Calculated properties

clean W(110) surface, reaction HfCl4 → HfCl3* + Cl* at a full inhibitor layer of diethyl sulfide (bound by Et2S → C2H5S* + C2H5*; 2.7 per nm²), 1.48 nm² cell, gas at 10 Pa by transition-state theory on r2SCAN+rVV10 (remark: not checked against measurements; from a constrained structure, not a true saddle; the top may be a constrained point on the way into the layer; with estimated vibrations) => Arrhenius activation energy of the reaction from the adsorbed state (250 °C) 0.68 eV, log10 of the prefactor of the reaction from the adsorbed state in s⁻¹ (250 °C) 12.1, log10 of the rate constant of the reaction from the adsorbed state in s⁻¹ (250 °C) 5.5, log10 of the reverse rate constant in s⁻¹ (250 °C) 1.7, log10 of the forward rate per site in s⁻¹, ignoring the reverse reaction (250 °C) -3.0
clean (100)-oriented TiN surface, reaction MoOF4 → MoOF3* + F* at a full inhibitor layer of bis(dimethylamino)dimethylsilane (bound by SiMe2(NMe2)2 → SiC4H12N* + C2H6N*; 1.1 per nm²), 1.78 nm² cell, gas at 10 Pa by transition-state theory on r2SCAN+rVV10 (remark: not checked against measurements; its electronic state is in doubt; with estimated vibrations) => Arrhenius activation energy of the reaction from the adsorbed state (400 °C) 1.30 eV, log10 of the prefactor of the reaction from the adsorbed state in s⁻¹ (400 °C) 13.2, log10 of the rate constant of the reaction from the adsorbed state in s⁻¹ (400 °C) 3.5, log10 of the reverse rate constant in s⁻¹ (400 °C) 4.8, log10 of the forward rate per site in s⁻¹, ignoring the reverse reaction (400 °C) 3.4
a-Al2O3 with a surface OH coverage of 7.2 per nm², reaction Mo(CO)6 → Mo(CO)5* + CO at a full inhibitor layer of (dimethylamino)trimethylsilane (bound by SiMe3(NMe2) + H* → SiC3H9* + C2H7N; 2.7 per nm²), 1.11 nm² cell, gas at 10 Pa by transition-state theory on rev-vdW-DF2//r2SCAN+rVV10 (remark: not checked against measurements; from a constrained structure, not a true saddle; one patch of a glass that a learned potential made; the slab has a lower form; with estimated vibrations) => Arrhenius activation energy of the reaction from the adsorbed state (250 °C) 2.37 eV, log10 of the rate constant of the reaction from the adsorbed state in s⁻¹ (250 °C) -10.6, log10 of the reverse rate constant in s⁻¹ (250 °C) 12.3, log10 of the reaction probability per collision (250 °C) -22.9
clean Co(0001) surface, reaction WF6 → WF5* + F*, 0.84 nm² cell, gas at 10 Pa by transition-state theory on r2SCAN+rVV10 (remark: this method missed its lab check on sticking probabilities; a higher saddle may lie on the way) => Arrhenius activation energy of the reaction from the adsorbed state (250 °C) 0.09 eV, log10 of the prefactor of the reaction from the adsorbed state in s⁻¹ (250 °C) 12.9, log10 of the rate constant of the reaction from the adsorbed state in s⁻¹ (250 °C) 12.0, log10 of the reverse rate constant in s⁻¹ (250 °C) 7.4, log10 of the forward rate per site in s⁻¹, ignoring the reverse reaction (250 °C) 4.1
a-SiO2 with a surface OH coverage of 4.1 per nm², reaction O-H* + HfCl4 → O-HfCl3* + HCl at a full inhibitor layer of CF3COOH (bound by CF3COOH + OH* → C2O2F3* + H2O; 3.4 per nm²), 1.45 nm² cell, gas at 10 Pa by transition-state theory on optB88-vdW//r2SCAN+rVV10 (remark: not checked against measurements; one patch of a glass that a learned potential made; the slab has a lower form; with estimated vibrations) => Arrhenius activation energy of the reaction from the adsorbed state (250 °C) 1.24 eV, log10 of the rate constant of the reaction from the adsorbed state in s⁻¹ (250 °C) 1.2, log10 of the reverse rate constant in s⁻¹ (250 °C) 12.4, log10 of the reaction probability per collision (250 °C) -9.6
amorphous MoO3 with 4.1 OH per nm² (a model of molybdenum's native oxide), reaction C3H9OSi* + H2O → C3H10OSi + OH* at a full inhibitor layer of (dimethylamino)trimethylsilane (bound by SiMe3(NMe2) + H* → SiC3H9* + C2H7N; 2.7 per nm²), 1.46 nm² cell, gas at 10 Pa by transition-state theory on rev-vdW-DF2//r2SCAN+rVV10 (remark: r2SCAN+rVV10 missed its lab check on layers' densities and losses; a higher saddle may lie on the way; one patch of a glass that a learned potential made) => Arrhenius activation energy of the reaction from the adsorbed state (250 °C) 0.43 eV, log10 of the rate constant of the reaction from the adsorbed state in s⁻¹ (250 °C) 7.8, log10 of the reverse rate constant in s⁻¹ (250 °C) 10.9, log10 of the reaction probability per collision (250 °C) -5.8
amorphous Si3N4 with 4.3 NH2 and 4.3 NH per nm², reaction [C4H10O3Si]H* + MoO2Cl2 → [C4H10O3Si]MoO2Cl* + HCl at a full inhibitor layer of butyltrihydroxysilane (bound by Si(nBu)(OH)3 + NH2* → SiC4H11O3* + NH3; 3.4 per nm²), 1.16 nm² cell, gas at 10 Pa by transition-state theory on ωB97M-V//r2SCAN+rVV10 (remark: not checked against measurements; an unconfirmed saddle; its edge-sharing tetrahedra may be unusually reactive; one patch of a glass that a learned potential made; the slab has a lower form; with estimated vibrations) => Arrhenius activation energy of the reaction from the adsorbed state (400 °C) 0.74 eV, log10 of the rate constant of the reaction from the adsorbed state in s⁻¹ (400 °C) 7.7, log10 of the reaction probability per collision (400 °C) -5.2
hydroxylated h-La2O3(0001) with 10.0 OH nm⁻², reaction O-H* + SiMe3(NMe2) → O-SiMe3* + HNMe2 (SiMe3(NMe2) = (dimethylamino)trimethylsilane), 1.20 nm² cell, gas at 10 Pa by transition-state theory on r2SCAN+rVV10 (remark: this method missed its lab check on sticking probabilities; the slab has a lower form; the surface has many forms, and lower ones may exist) => Arrhenius activation energy of the reaction from the adsorbed state (250 °C) 0.95 eV, log10 of the prefactor of the reaction from the adsorbed state in s⁻¹ (250 °C) 10.7, log10 of the rate constant of the reaction from the adsorbed state in s⁻¹ (250 °C) 1.5, log10 of the reverse rate constant in s⁻¹ (250 °C) -8.3, log10 of the reaction probability per collision (250 °C) -9.9